Computed values

Calculations on a free-standing (100) film of 8 cation layers cut from tetragonal (P42/nmc) Hf0.5Zr0.5O2 (indexed on a 3.6 × 3.6 × 5.2 Å cell, Hf and Zr in alternate planes, with 3 × (O replaced by 2 F) on each face per 37 Å² cell) with r2SCAN+rVV10 (remark: not checked against measurements; it may have no barrier to the lower form; only metastable) yield a mean F–cation distance for 2-fold cation-coordinated F inside the film of 2.22 Å and a mean Bader charge of F bound to 2 cations inside the film of -0.81 e.